## BiF5 (I4/m)
HSE06 with spin-orbit coupling results
valley splitting of the valence edge in HSE06: 0.000 meV

## CsAu(IO$_{3}$)$_{4}$ (P1, triclinic)
HSE06 with spin-orbit coupling results
valley splitting of the valence edge in HSE06: 28 meV
excess of the least direct gap over the band gap with spin-orbit coupling in HSE06: 0.04 eV

## TlBiO$_{2}$ (P2, monoclinic)
HSE06 with spin-orbit coupling results
valley splitting of the valence edge in HSE06: 7 meV
excess of the least direct gap over the band gap with spin-orbit coupling in HSE06: 0.05 eV

## BiInSe3 (P21/m)
HSE06 with spin-orbit coupling results
valley splitting of the valence edge in HSE06: 0.000 meV